Computed values

[r2SCAN on HSE06 geometries] 3C-SiC in F-43m, No. 216, vanadium-for-Si substitution, 3C polytype, charge 0, spin 1/2, about D2d symmetry, nucleus: C with 3 Si at 1.87 to 1.88 Å and 1 V at 1.96 Å, 1.96 Å from the atom with the most spin, mean of 4 alike (remark: in a test radical the isotropic part was over 25% off the all-electron value): ¹³C Fermi contact term a = -16.4 MHz, ¹³C anisotropic hyperfine parameter b (A∥ = a + 2b) = 0.69 MHz